* the gas-phase dissociative ionization e⁻ + Ru(allyl)Cl(CO)2 → Ru(allyl)(CO)2⁺ + Cl + 2 e⁻: ωB97M-V//ωB97X-D3(BJ) (remark: not checked against measurements) 0 K thermochemical threshold energy 10.30 eV
* the aqueous equilibrium [NbO(OH)3(H2O)2] + C2H5NO2 ⇌ [NbO(C2H4NO2)(OH)2(H2O)] + 2 H2O, ligand, in any protonation state: glycinate: LC-ωPBE-D3(BJ)/SMD//B3LYP-D4 with no outer waters (remark: not checked against measurements, and ωB97M-V/SMD's mean absolute error on binding constants is 8.1 log units) log K value for the reaction at 25 °C 8.0
* SiH2Cl2* dissociation to SiHCl2* + H* over the Ru/Si-terminated CsCl-type RuSi(110) slab: RPBE//rev-vdW-DF2 (remark: not checked against measurements) ΔrE for separately adsorbed species -0.04 eV
* HF-dosed hydroxylated m-HfO2(001), 7.6 bridging OH/nm² before dosing and 0.9 HF/nm² adsorbed, 1.05 nm² cell: HSE06//r²SCAN+rVV10 E_HOMO of the slab (vs. vacuum level) -7.41 eV, LUMO level of the slab relative to vacuum -1.62 eV
* an isolated pair of neutral Co and As atoms, lowest electronic state found, relative to the separate atoms: scalar-relativistic Hartree-Fock (remark: not checked against measurements) interatomic potential energy U(r) at r = 0.6 Å 786.3 eV, interatomic potential energy U(r) at r = 0.7 Å 465.2 eV, interatomic potential energy U(r) at r = 0.8 Å 279.4 eV, interatomic potential energy U(r) at r = 0.9 Å 170.1 eV, interatomic potential energy U(r) at r = 1 Å 104.4 eV, interatomic potential energy U(r) at r = 1.1 Å 65.88 eV
* HfO2-covered Si(001), Hf atom (bonded to 5 O at 2.04 to 2.21 Å and 1 Si at 2.93 Å; 1.9 Å from the defect's centre; 2.5 Å into the amorphous HfO2 from the interface) at an O vacancy (charge 0; 0.9 Å into the amorphous HfO2 from the interface) in a stack: r²SCAN ΔSCF on HSE06 geometries (remark: atoms' shifts narrowly missed their lab check; one small model of the interface; the frozen core made Hf's shifts 21% too large in test molecules) core-level shift (CLS) of Hf 4f from its mean binding energy inside the pristine (defect-free) amorphous HfO2 -0.24 eV
* iPr-dad adsorbed on Si-terminated CoSi2(111), iPr-dad: 1,4-diisopropyl-1,4-diazabutadiene: detailed balance with unit sticking on r²SCAN+rVV10//rev-vdW-DF2 (remark: the same calculation in rev-vdW-DF2 missed its lab check on binding energies) log10 k_des (s⁻¹) at 200 °C -11.1, log10 k_des (s⁻¹) at 300 °C -5.6, log10 k_des (s⁻¹) at 400 °C -1.8
* gaseous SnHEt3⁻, doublet, anion of: triethylhydridotin: ωB97X-D3(BJ) (remark: the ion is at best metastable) lowest Hirshfeld spin population on one ethyl ligand 0.02, highest Hirshfeld spin population on one ethyl ligand 0.27
* gaseous InF2Cl: PBE0-D3(BJ) interatomic distance between the central indium atom and the fluorine atom of the ligand 1.923 Å, interatomic distance between the central indium atom and the chlorine atom of the ligand 2.278 Å, intrinsic atomic orbital (IAO) charge of the central In atom 1.50 e, net atomic charge of the central indium atom by Bader partitioning 1.92 e
* InGaZnO4 in P2/m, Ga_i, Ga and Zn ordered in rows, charge +3, atom: Zn with 5 O at 1.89 to 2.28 Å, 2 Ga at 2.61 to 2.62 Å and 3 In at 2.70 to 2.75 Å, part of the defect: PBEsol ΔSCF on r²SCAN geometries (remark: such values missed their lab check, which had only other elements; metastable, as the same atoms form a lower defect) Zn 2p binding energy shift with respect to the pristine bulk 1.87 eV
* a-In-Zn-O (cation ratio In:Zn = 1:3), Zn atom (bonded to 4 O; 3.79 Å from the defect) at an O vacancy holding one H (charge -1; as H on metal; the missing O was bonded to 1 In and 3 Zn; nearest metals Zn at 2.0 Å, Zn at 2.1 Å, Zn at 2.4 Å, In at 2.5 Å and Zn at 3.1 Å): HSE06 on r²SCAN geometries (remark: such values missed their lab check; a learned potential made the glass; it may ionize in a larger cell; metals trap two of the electrons, and in HSE06 such forms are almost never as stable as charge +1; includes a lasting rearrangement of the glass) C_Q (e²qQ/h) of ⁶⁷Zn 14.2 MHz
* 6-cation-layer brookite TiO2(001) slab in vacuum, indexed on a 9.2 × 5.4 × 5.1 Å cell, with 2 × (O replaced by NH) on each face per 50 Å² cell: LDA on r²SCAN+rVV10 geometries (remark: not checked against measurements; sensitive to the arrangement of H) abs(E_vac(top face) − E_vac(bottom face)) 0.01 eV
* aqueous conversion of [Cu(C2H4NO2)(OH)(H2O)2] (square pyramidal, doublet, ligand bound by 1 amine N and 1 carboxyl O) to [Cu(C2H4NO2)(OH)(H2O)] (square planar, doublet, ligand bound by 1 amine N and 1 carboxyl O), balanced by liquid water; ligand, in any protonation state: glycinate: r²SCAN-D4/SMD//B3LYP-D4 with no outer waters (remark: not checked against measurements) standard Gibbs energy change (ΔG°, 25 °C) -0.7 kJ mol⁻¹
* monoclinic (P21/c) Hf0.5Zr0.5O2 with Ti on 18.8% of the cation sites, stress-free, one quasi-random Hf13Zr13Ti6O64 cell: r2SCAN (remark: not checked against measurements) tr(ε∞)/3 5.01
* corundum (Al2O3), Vac_Al, charge -1, spin 1, about C1 symmetry, nucleus: O with 3 Al at 1.87 to 1.94 Å, with the most spin, mean of 2 alike: HSE06 principal component of A(¹⁷O) with the smallest absolute value 35.1 MHz, ¹⁷O A-tensor eigenvalue of intermediate magnitude 35.3 MHz, largest-magnitude principal value of the ¹⁷O hyperfine tensor -149 MHz, core-polarisation term of the isotropic ¹⁷O HFCC 51.4 MHz
* isolated neutral P–Ti diatomic system, lowest electronic state found: scalar-relativistic r²SCAN E_HOMO at R = 0.45 Å -3.10 eV, E_HOMO at R = 0.5 Å -3.64 eV, E_HOMO at R = 0.6 Å -4.82 eV, E_HOMO at R = 0.7 Å -4.52 eV, E_HOMO at R = 0.8 Å -3.77 eV, E_HOMO at R = 0.9 Å -3.40 eV